Simulation summary

Q: What does optB86b-vdW give for an antiparallel bilayer of GaSe-type AlSe on GaSe in AbbA CbbC stacking (sites labeled bottom to top, uppercase for anions and lowercase for cations, strained to the same lattice parameter) (remark: not checked against measurements)?
A: The valence band maximum with respect to the top-surface vacuum level is -5.658 eV and the energy of the conduction band bottom with the top-side vacuum level set to zero is -4.071 eV.

Q: What does HSE06 give for Si_N–Ti_Si in β-Si₃N₄ (charge +3, spin 1, on the N site with 3 Si at a mean 1.74 Å, about Cs symmetry, nucleus: Si with 4 N at 1.72 to 1.80 Å, 3.67 Å from the atom with the most spin, mean of 2 alike) (remark: the isotropic part lacks core polarization)?
A: The smallest-magnitude principal value of the ²⁹Si hyperfine tensor is -2.29 MHz, the ²⁹Si A-tensor principal component of second-largest magnitude is -2.39 MHz and the silicon-29 hyperfine interaction along the principal axis of strongest coupling is -3.61 MHz.

Q: What does r2SCAN+rVV10 give for acetic acid adsorbed on GaN(10-10), with one F on each top Ga and one H on each top N (adsorbed as the whole molecule, 1.01 per square nanometre)?
A: The total Bader charge summed over the adsorbate atoms, net of nuclear charge is 0.02 e and the VL shift upon adsorption is -0.76 eV.

Q: What does HSE06 + one-dimensional multiphonon theory give for the Au_Hf defect in HfZrO₄ in Pc, monoclinic (net spin moment: 1 μB for charge -2, 0 μB for charge -3) (remark: it has rearranged away from the named sites; one vibration describes it poorly; the host also self-traps holes; other routes probably dominate; depends on where the coupling is taken; such values missed their lab check badly, and real capture can be far faster)?
A: The hole trapping cross-section at 300 K, direct multiphonon mechanism, trap charge -3 before capture is 4.3e-22 cm², the hole trapping cross-section at 150 K, direct multiphonon mechanism, trap charge -3 before capture is 1.8e-22 cm², the hole trapping cross-section at 450 K, direct multiphonon mechanism, trap charge -3 before capture is 2e-21 cm², the direct multiphonon rate coefficient for hole capture at T = 300 K into the defect with initial charge q = -3 is 3.2e-15 cm³/s and the Ea(σp) near 300 K, q = -3 before capture is 0.07 eV.

Task: estimate the CCSD(T)//ωB97X-D3(BJ) result for Cl⁺ fragment ion production via e⁻ + GeCl₃(O₂CH) → GeCl₂(O₂CH) + Cl⁺ + 2e⁻ in the gas phase (remark: not checked against measurements).
Answer: 0 K thermochemical threshold energy 16.76 eV

Task: estimate the r2SCAN result for an added germanium atom in amorphous SiOₓ at x = 1.5 (in the +2 charge state, mean over the most stable site of each cell) (remark: the glass is a bond-switching model).
Answer: total magnetic moment 0.0 μ_B

Q: What does PBEsol on rescaled r2SCAN geometries give for brittle cleavage parallel to the (001) crystallographic plane of CuAu in P4/mmm, tetragonal (L10, fracture between atomic planes spaced 1.79 Å apart, exposing Cu on one face and Au on the other) (remark: not checked against measurements)?
A: The Griffith work of fracture after relaxation in a 1×1 in-plane cell (both fracture surfaces together) is 3.04 J/m^2, the ideal work of separation W_sep to create two unrelaxed surfaces is 3.08 J/m^2 and the maximum traction under rigid separation (estimated at the r2SCAN peak-traction opening) is 21.0 GPa.

Q: What does r2SCAN give for S at an O vacancy near the interface of SiO₂ with the polar faces of 4H-SiC (0.9 Å into the amorphous SiO₂ from interface 1, the Si face (0001) of 4H-SiC against SiO₂) (remark: one site in one model; not checked against measurements)?
A: The passivation reaction energy (negative if exothermic) exchanging atoms with orthorhombic S8 (Fermi level at mid-gap of 4H-SiC) is -0.62 eV and the passivation reaction energy (negative if exothermic) from H2S, releasing H2 (Fermi level at mid-gap of 4H-SiC) is -0.34 eV.

Q: What does binary-encounter-Bethe (BEB) theory on G0W0 levels//ωB97X-D3(BJ) give for gaseous SiF3(OSiMe3) (name: trifluoro(trimethylsiloxy)silane) (remark: not checked against measurements)?
A: The total ionisation cross section σ_ion for 100 eV electrons is 18.6 Å², the total ionisation cross section σ_ion for 200 eV electrons is 15.6 Å², the total ionisation cross section σ_ion for 500 eV electrons is 9.54 Å² and the total ionisation cross section σ_ion for 1000 eV electrons is 5.89 Å².

Task: estimate the r2SCAN result for InSb (F-43m) with Te on 3.12% of the Sb sites (4.5×10²⁰ cm⁻³) (periodic array of neutral dopants, at the undoped r2SCAN+rVV10 lattice) (remark: not checked against measurements).
Answer: spin-orbit correction to the Fermi energy measured from the conduction band minimum of the undoped host with rigid bands at the same electron density -0.122 eV

Task: estimate the r2SCAN+rVV10 result for a short-circuited capacitor of monoclinic P21/c HfO₂ (001) between O-terminated RuO₂(100) electrodes (8 cation planes thick, clamped to the polar phase's lattice, twofold axis a along the polar phase's long axis, rutile RuO2 strained to fit the film, single domain) (remark: not checked against measurements; an electrode reconstructed; an interface reacted).
Answer: zero-field out-of-plane polarisation of the structure at the film centre, referenced to the cubic fluorite phase 0.0 μC/cm², electric displacement D at the film center 0.0 μC/cm² and out-of-plane strain at the film centre with respect to bulk constrained to the same in-plane lattice 0.3 %

Q: What does r2SCAN+rVV10 give for the reaction SiH3CH3(g) → SiH3* + CH3* (dissociative adsorption; SiH3 goes to the Sn atom and CH3 to the Ge atom) at the two atoms of one dimer (bare Ge and bare Sn) on H/Ge(001)-(2×1), H-covered everywhere but the reaction site (surface cell area 2.56 nm²) (remark: this method missed its lab check on barriers; the saddle covers only part of the step)?
A: The surface reaction barrier from the adsorbed reactant, E_act is 1.43 eV and the ETS relative to separated reactants is 0.92 eV.

Q: What does r2SCAN give for SiC in P6₃mc, hexagonal (6H phase, stretched in the [0001] direction, transverse and shear stresses relaxed)?
A: The relative change in volume ΔV/V0 under 1% tensile strain is 0.8 %, the relative change in volume ΔV/V0 under 2.5% tensile strain is 2.1 %, the relative change in volume ΔV/V0 under 5% tensile strain is 4.4 %, the relative change in volume ΔV/V0 under 7.5% tensile strain is 6.7 %, the relative change in volume ΔV/V0 under 10% tensile strain is 9.1 % and the relative change in volume ΔV/V0 under 12.5% tensile strain is 11.5 %.

Q: What does r2SCAN give for Y₂O₃ in Ia3̄, cubic (cubic bixbyite, relaxed uniaxial tension in the [100] direction)?
A: The lateral strain in the [010] direction at 15% elongation is -4.2 % and the lateral strain in the [010] direction at 17.5% elongation is -4.8 %.

Task: estimate the PBE0-D3(BJ) on r2SCAN+rVV10 geometries result for the reaction Zr-O + H2S → Zr-SH + H-O of one molecule with one Zr-O bond in non-crystalline ZrO₂ (for one 2.23 Å bond chosen for a low-energy transition state, attacked Zr bonded to 6 O, leaving O bonded to 4 Zr at 96°, 100° and 121° to that bond) (remark: not checked against measurements; a learned potential made the glass; other bonds change too; the search is unsure in glasses with a metal).
Answer: initial-state energy (molecule next to the bond) referenced to the free gas and the bare glass 0.67 eV

Task: estimate the HSE06 on r2SCAN+rVV10 geometries result for the tetragonal (P42/nmc) phase of ZrO₂ with cation-site La on 3.12% of cation sites and anion-site H on 1.56% of anion sites (0 GPa, Zr₃₁LaO₆₃H quasirandom supercell, single configuration) (remark: not checked against measurements).
Answer: offset of the highest occupied level from that of the polar Pca2_1 phase, aligned at the anions 0.10 eV and conduction-band-minimum shift from the polar Pca21 phase's value, anion-aligned 0.11 eV

Q: What does rev-vdW-DF2 give for the band of the antisymmetric Hf-O stretch of O bonded to two Hf and Mo (one mode per cell) at the reacting site before the step O-MoF5* + H2O → O-MoF4(OH)* + HF (earlier: MoF6 binds at O-H and loses F as HF) on hydroxylated monoclinic HfO2(-111), with 2.3 terminal OH and 2.3 bridging OH per nm² (1.3 nm² cell) (remark: not checked against measurements; other bonds also changed, which the equation doesn't show)?
A: The IR intensity per cell from the dynamic dipole normal to the surface is 6.4 km/mol.

Task: estimate the binary-encounter-Bethe (BEB) theory on G0W0 levels//ωB97X-D3(BJ) result for gaseous GaMeBr2 (name: dibromo(methyl)gallium) (remark: not checked against measurements).
Answer: total ionisation cross section σ_ion for 12 eV electrons 0.634 Å², total ionisation cross section σ_ion for 15 eV electrons 2.84 Å², total ionisation cross section σ_ion for 20 eV electrons 6.50 Å², total ionisation cross section σ_ion for 30 eV electrons 10.9 Å², total ionisation cross section σ_ion for 50 eV electrons 14.0 Å² and total ionisation cross section σ_ion for 70 eV electrons 14.4 Å²

Task: estimate the r2SCAN result for the Nb_Ti defect in RuTi in Pm3̄m, cubic.
Answer: Bader charge on Nb 1.20 e, magnetic moment on the Nb atom 0 μ_B, defect relaxation volume 2.7 Å³, d_min(Nb-Ru) 2.67 Å and d_min(Nb-Ti) 3.09 Å

Task: estimate the r2SCAN result for an O atom (bonded to 3 In; 2.97 Å from the defect) at an O vacancy holding one H (charge +1; as H on metal; the missing O was bonded to 3 In and 1 Zn; nearest metals In at 1.8 Å, Zn at 2.0 Å, In at 2.2 Å, Ga at 3.5 Å and Zn at 3.7 Å) in amorphous In-Ga-Zn-O (In:Ga:Zn = 2:1:2) (remark: such values missed their lab check; a learned potential made the glass; includes a lasting rearrangement of the glass).
Answer: ¹⁷O quadrupolar coupling constant C_Q 4.01 MHz and quadrupolar asymmetry 0.82

Q: What does LAK on r2SCAN geometries give for an O atom (bonded to 4 In; 3.78 Å from the defect) at interstitial H (charge -1; as a hydroxyl; nearest metals In at 2.4 Å, In at 2.7 Å, In at 2.8 Å, In at 2.8 Å and Zn at 3.2 Å) in amorphous oxide of In and Zn in the atomic ratio 5:1 (remark: such values missed their lab check; a learned potential made the glass; it may ionize in a larger cell; metals trap two of the electrons, and in HSE06 such forms are almost never as stable as charge +1; includes a lasting rearrangement of the glass)?
A: The ¹⁷O quadrupolar coupling constant C_Q is 1.91 MHz.

Q: What does r2SCAN with HSE06 band edges give for the P_O defect in MgAl₂O₄ spinel in Fd3̄m, cubic (under the most favourable growth conditions for the dopant, Δμ_P = -0.18 eV and Δμ_O = -4.73 eV relative to the elemental phases) (remark: not checked against measurements)?
A: The formation energy in the +2 charge state with the Fermi level at the valence band maximum is -0.78 eV, the formation energy in the +1 charge state with the Fermi level at the valence band maximum is 1.74 eV, the formation energy in the 0 charge state with the Fermi level at the valence band maximum is 5.11 eV, the formation energy in the -1 charge state with the Fermi level at the valence band maximum is 9.23 eV and the ΔHf (EF = E_VBM + Eg/2) is 5.11 eV.

Q: What does r2SCAN give for Hf on In's site next to a vacancy of Ga in InGaZnO4 in P2/m (with its cations ordered, on the In site with 6 O neighbours at a mean 2.19 Å, net spin 1 μB at charge -1 and 0 μB at charge -2) (remark: such values missed their lab check)?
A: The emission bandwidth at 0 K for electron capture by a center of charge -1 is 0.36 eV.

Task: estimate the LAK on r2SCAN geometries result for a Ga atom (bonded to 4 O; 2.50 Å from the defect) at interstitial H (charge -1; as a hydroxyl; nearest metals Zn at 2.5 Å, Ga at 2.5 Å, Zn at 2.5 Å, Ga at 2.6 Å and Ga at 3.0 Å) in amorphous oxide of Ga and Zn in the atomic ratio 1:1 (remark: such values missed their lab check; a learned potential made the glass; metals trap two of the electrons; includes a lasting rearrangement of the glass).
Answer: NQCC C_Q for Ga-71 17.4 MHz